Calculated properties

When antiperovskite Mn$_{3}$ZnC is calculated with GGA-PBE, the E$_{form}$ is -0.01 eV/atom.
When Ca$_{4}$Ni$_{3}$B$_{4}$N$_{4}$ in P$\bar{4}$2m, tetragonal is calculated with GGA-PBE, the E$_{form}$ is -0.81 eV/atom.